First-principles data

## scission of surface-bound HCOOH into surface-bound HCO and OH on Ru(0001) predosed with Cl to 5.9 atoms/nm², slab area 1.02 × 10⁻¹⁴ cm² per cell
harmonic transition-state theory on r²SCAN+rVV10//rev-vdW-DF2 results
remark: the same calculation in rev-vdW-DF2 missed its lab check on clean surfaces' barriers; the barrier may be too high, as the path starts above the reactants' lowest state; any barrier to entering the layer is left out
common logarithm of the reaction probability per surface collision from the gas phase at 300 °C, layer blocking not included: -4.1